1. BaAu2InS4 (I222): PET-OMat-S (machine-learned potential) shear modulus (Hill average) 11.99 GPa, Young's modulus (Hill average) 31.98 GPa, Poisson's ratio (Hill average) 0.333, longitudinal speed of sound in a polycrystal 2.765 km/s, transverse speed of sound in a polycrystal 1.383 km/s, elastic Debye temperature 156.7 K
2. K2Na2SeTe (P4mm): PET-MAD-S 1.6 (machine-learned potential) shear modulus (Hill average) 12.31 GPa, Young's modulus (Hill average) 30.79 GPa, elastic constant C11 42.75 GPa, elastic constant C12 4.93 GPa, elastic constant C13 14.22 GPa, elastic constant C33 33.11 GPa
3. zirconium orthogermanate (ZrGeO4) (Pmn21): PET-OMat-S (machine-learned potential) shear modulus (Hill average) 102.5 GPa, Young's modulus (Hill average) 262.0 GPa, Poisson's ratio (Hill average) 0.278, longitudinal speed of sound in a polycrystal 7.772 km/s, transverse speed of sound in a polycrystal 4.309 km/s, elastic Debye temperature 634.6 K
4. ordered Sn0.2Ge0.8 (R3m): PET-OMat-S (machine-learned potential) shear modulus (Hill average) 33.06 GPa, Young's modulus (Hill average) 81.32 GPa, elastic constant C11 97.53 GPa, elastic constant C12 28.26 GPa, elastic constant C13 22.51 GPa, elastic constant C33 110.0 GPa